{"formula": "hydroxylated (0001) slab of wurtzite ZnO (bridging OH: 5.6 nm⁻²)", "case": "Al atom (in C4H10Al; bonded to 2 C, and to 2 O of the surface) of reacted AlEt3 (split into C4H10Al (on O) and C2H5 (on Zn)), coverage 0.92 × 10¹⁴ cm⁻²", "xc": "r2SCAN+rVV10", "remark": "the slab has an unscreened polarization field; other products may be lower", "distance from Al to its nearest bonded C neighbour [angstrom]": 1.97, "max. Al-C bond distance [angstrom]": 2.07, "distance from Al to the nearest surface O atom [angstrom]": 1.77, "d_max(Al–O_surf) [angstrom]": 1.81, "z − z(top heavy atom of the adsorbate-free surface) [angstrom]": 1.4}
{"formula": "TiO₂(101) (anatase, clean surface)", "case": "Al atom (bonded to 3 C, and to O of the surface) of intact adsorbed AlEt3, coverage 0.86 × 10¹⁴ cm⁻²", "xc": "r2SCAN+rVV10", "remark": "at best metastable, as a reacted form is lower", "distance from Al to its nearest bonded C neighbour [angstrom]": 1.97, "max. Al-C bond distance [angstrom]": 2.10, "adsorbate–surface Al–O bond length [angstrom]": 1.82, "z − z(top heavy atom of the adsorbate-free surface) [angstrom]": 1.8}